Simulation summary

crystal  symmetry  system  theory  vacuum work function [eV]
manganese nickel phosphide MnNiP  P-62m  (0001) slab, Mn$_3$P termination above Ni$_3$P$_2$  r2SCAN  4.27
copper scandium oxide Cu$_5$Sc$_5$O$_{13}$  P1  (211) slab, O termination above O and 2 O  r2SCAN  5.53